Mg2ScAl [P4/mmm] by PET-OMAD-S (machine-learned potential) => volume 20 Å³ per atom
TaW2B6 [R-3m] by r2SCAN+rVV10 => energy of formation -0.3 eV per atom
KCl2F [P4/mmm] by DFT-LDA (remark: without LO-TO splitting) => top optical phonon 461 cm⁻¹
Ba2Mn2FeCoP4 [C222], under 9 GPa pressure by r2SCAN meta-GGA => calculated band gap 0.0 eV
vanadium monoselenide [P-6m2] by DFT (PBEsol) (remark: without LO-TO splitting) => top optical phonon 312 cm⁻¹
PbGe [Imm2] by HSEsol => density of states within about 0.2 eV of the Fermi level 0.106 states/eV per atom
Ti4GaGeN2 [P-6m2] by HSE06 hybrid DFT (remark: doubtful: it includes the strain energy of another functional's geometry) => energy of formation -1.3 eV per atom
PbTi2O5 [C2], with the lattice vectors of BaTi2O5 by DFT (PBEsol) => lowest optical phonon at the zone centre (negative if imaginary) -46.66 cm⁻¹
Ba2Mg2SeS3 [Pmm2], +2% strain along [001], no Poisson relaxation by WC => calculated band gap 2.0 eV
chalcopyrite MgSiN2 [I-42d] by HSE06 hybrid DFT => calculated band gap 4.7 eV [experiment: MgSiN2 (Pna21): band gap = 5.6 eV (X-ray emission and absorption)]
MnCuSe2 [P-4m2] by r2SCAN+rVV10 => lowest optical phonon at the zone centre (negative if imaginary) 103.0 cm⁻¹
H4SnP2F2 [C2/m] by HSE06+D3(BJ) (remark: without LO-TO splitting) => top optical phonon 2521 cm⁻¹
HfScCu [P4/nmm], with the lattice vectors of HfTiCu by r2SCAN meta-GGA (remark: doubtful: two programs disagree under PBEsol) => resistivity times mean free path, ρλ (in the basal plane) 14.42 10⁻¹⁶ Ω m², resistivity times mean free path, ρλ (along c) 31.03 10⁻¹⁶ Ω m²
niobium indium carbide [R-3m] by LDA (VWN) => density of states within about 0.2 eV of the Fermi level 0.484 states/eV per atom, mean Fermi velocity 4.442 10⁵ m/s
YScO4 [Cm] by DFT (PBEsol) => transverse speed of sound in a polycrystal 3.927 km/s, elastic Debye temperature 579.0 K
MgCu2HfTe4 [I-42m], -3% biaxial strain in the (001) plane by r2SCAN+D3(BJ) (remark: doubtful) => static permittivity 11
TaPd [P4/nmm], -1.5% (001) biaxial strain by r2SCAN+rVV10 => density of states within about 0.2 eV of the Fermi level 0.492 states/eV per atom, energy relative to the unstrained cell 7.311 meV/atom, mean in-plane stress, positive in tension -4.521 GPa
Y2PdRh [P4/mmm] by rev-vdW-DF2 => volume 20 Å³ per atom
Cu2Al2TeSeS2 [P1] by HSE06 hybrid DFT => density 4.361 g/cm³, mean distance to the nearest neighbour 2.346 Å, lattice constant a 5.589 Å, lattice constant b 5.611 Å, lattice constant c 6.705 Å, mean distance from S to its 4 nearest neighbours 2.312 Å
Rb2SBr4 [I4/mmm] by DFT (PBEsol) => shear modulus (Hill average) 6.05 GPa, Young's modulus (Hill average) 15.16 GPa, elastic constant C11 18.12 GPa, elastic constant C12 5.32 GPa, elastic constant C13 6.76 GPa
CsNaZn2Sb2 [P-3m1] by r2SCAN meta-GGA => hole mass (harmonic mean over directions) 0.138 m_e
InGa3Al2P2As4 [P1] by optB88-vdW (remark: doubtful: it includes the strain energy of another functional's geometry) => energy of mixing from Ga2AlPAs2 and In2AlPAs2 in the Cm structure 8.644 meV/atom
BaMg2SbBi [P3m1] by DFT (PBEsol) => mean electron mass 0.31 electron masses
V4LiCuC2 [P-6m2] by DFT (PBEsol) => lowest optical phonon at the zone centre (negative if imaginary) 45.52 cm⁻¹, resistivity from phonons at 300 K (in the basal plane) 50.68 μΩ cm, resistivity from phonons at 300 K (along c) 54.06 μΩ cm, electron-phonon coupling constant λ 0.616, electrons' mean free path at 300 K 2.628 nm